DFT results

r²SCAN predicts that As2 Cu9 S12 Sb1 (I-42m) has a rms displacement along one axis at 298 K (Cu) of 0.122 Å, a rms displacement along one axis at 298 K (Sb) of 0.089 Å, a rms displacement along one axis at 298 K (As) of 0.084 Å and a rms displacement along one axis at 298 K (S) of 0.096 Å.
r²SCAN+U gives Mo1 Nb2 O6 (P2/c) a rms displacement along one axis at 298 K (Nb) of 0.067 Å, a rms displacement along one axis at 298 K (Mo) of 0.057 Å and a rms displacement along one axis at 298 K (O) of 0.074 Å.
r²SCAN+rVV10 gives Mn1 Te4 Zn3 (P-43m) a rms displacement along one axis at 298 K (Zn) of 0.127 Å, a rms displacement along one axis at 298 K (Mn) of 0.125 Å and a rms displacement along one axis at 298 K (Te) of 0.110 Å.
r²SCAN+rVV10 gives Cu1 I2 O2 Sr2 (I4/mmm) a rms displacement along one axis at 298 K (Sr) of 0.092 Å, a rms displacement along one axis at 298 K (Cu) of 0.085 Å, a rms displacement along one axis at 298 K (O) of 0.094 Å and a rms displacement along one axis at 298 K (I) of 0.108 Å.
r²SCAN predicts that LiAuF4 (C2/c) has a rms displacement along one axis at 298 K (Li) of 0.142 Å, a rms displacement along one axis at 298 K (Au) of 0.106 Å and a rms displacement along one axis at 298 K (F) of 0.140 Å.
r²SCAN+rVV10 predicts that Cu1 Sc1 Se1 Sr1 Te2 (Cmcm) has a rms displacement along one axis at 298 K (Sr) of 0.108 Å, a rms displacement along one axis at 298 K (Cu) of 0.126 Å, a rms displacement along one axis at 298 K (Sc) of 0.099 Å, a rms displacement along one axis at 298 K (Te) of 0.093 Å and a rms displacement along one axis at 298 K (Se) of 0.093 Å.
r²SCAN+rVV10 gives rhombohedral YOCl a rms displacement along one axis at 298 K (Y) of 0.079 Å, a rms displacement along one axis at 298 K (O) of 0.087 Å and a rms displacement along one axis at 298 K (Cl) of 0.101 Å.
r²SCAN+U predicts that Ni1 O3 Si1 (C2/c) has a rms displacement along one axis at 298 K (Ni) of 0.072 Å, a rms displacement along one axis at 298 K (Si) of 0.064 Å and a rms displacement along one axis at 298 K (O) of 0.084 Å.
r²SCAN gives C1 F2 Y2 (P-3m1) a rms displacement along one axis at 298 K (Y) of 0.066 Å, a rms displacement along one axis at 298 K (C) of 0.075 Å and a rms displacement along one axis at 298 K (F) of 0.088 Å.
r²SCAN gives Dy1 O4 V1 (I41/amd) a rms displacement along one axis at 298 K (Dy) of 0.067 Å, a rms displacement along one axis at 298 K (V) of 0.066 Å and a rms displacement along one axis at 298 K (O) of 0.095 Å.
r²SCAN predicts that MgS (F-43m) has a rms displacement along one axis at 298 K (Mg) of 0.112 Å and a rms displacement along one axis at 298 K (S) of 0.105 Å.
r²SCAN predicts that Li3 N4 Sr2 Ta1 (Pnnm) has a rms displacement along one axis at 298 K (Li) of 0.112 Å, a rms displacement along one axis at 298 K (Sr) of 0.093 Å, a rms displacement along one axis at 298 K (Ta) of 0.060 Å and a rms displacement along one axis at 298 K (N) of 0.089 Å.